Simulation summary

Within r2SCAN meta-GGA, YZnSb (#194) is found to have a theoretical density of 6.66 g/cm3, a formation energy ΔEcp relative to the most competing phases of 333 meV atom⁻¹, an atomization energy per atom of 3.32 eV per atom and an electronic density of states at the Fermi level N(EF) of 0.26 per eV per atom.
LiZn₃BO₅ (#1) was studied in r2SCAN meta-GGA, where its theoretical density equals 4.97 g/cm3 and its atomization energy per atom equals 4.59 eV per atom.
YSeF (#62) was studied in r2SCAN+D4, where its theoretical density equals 4.84 g/cm3 and its formation energy ΔEcp relative to the most competing phases equals -3 meV atom⁻¹.
Mg2Zn3Ga (P63/mmc) was studied in r2SCAN meta-GGA, where its theoretical density equals 5.29 g/cm3, its formation energy ΔEcp relative to the most competing phases equals 24 meV atom⁻¹, its atomization energy per atom equals 1.92 eV per atom and its electronic density of states at the Fermi level N(EF) equals 0.24 per eV per atom.